| Formula | Space group | Case | Method | Remark | Result |
|---|---|---|---|---|---|
| TaZnGaMg | I$\bar{4}$m2 | lattice parameters set to TaZnGaAl values | HISS | without LO-TO splitting | highest phonon wavenumber at q = 0 (without LO–TO splitting) 412 1/cm |
| ordered In$_{0.8}$Ga$_{0.2}$P | I$\bar{4}$ | uniaxial strain ∥ [100]: -4.5%, transverse dimensions constant | r²SCAN | without LO-TO splitting | highest phonon wavenumber at q = 0 (without LO–TO splitting) 379 1/cm |
| NbFePt$_2$ | P4/mmm | lattice parameters set to NbZnPt$_2$ values | r²SCAN | - | average nearest-neighbor distance ⟨d$_{NN}$⟩ 2.795 Å; ⟨d⟩ from the Fe site to its 12 NNs 2.798 Å |
| Zn$_6$Te$_5$Se | Cm | - | BLYP | doubtful: it includes the strain energy of another functional's geometry | E$_f$ -0.6 eV atom⁻¹ |